First-principles data

DD-r²SCANH with spin-orbit coupling run on tetragonal Na3WO4Cl (space group P4/nmm), on the r2SCAN structure finished: theoretical Eg^dir = 8.60 eV
HSE run on monoclinic BiVO2(SeO3)2 (space group P21/c) (remark: it relaxed far from the starting structure) finished: theoretical Eg^dir = 4.03 eV
HSE run on rock-salt LiCl (space group Fm-3m) finished: theoretical Eg^dir = 7.78 eV [measured: band gap 9.3 eV (NaCl structure)]
HSE run on monoclinic NaSb (space group P21/c) finished: theoretical Eg^dir = 1.10 eV [measured: band gap 0.82 eV]